First-principles data

low-density amorphous InGaZnO4 (5.53 g/cm³), O atom (bonded to 1 Ga and 2 Zn at 1.81 to 1.94 Å), defect-free quenched configuration #8 by LAK on r²SCAN geometries (remark: such values missed their lab check; a learned potential made the glass) → NQCC C_Q for ¹⁷O 4.01 MHz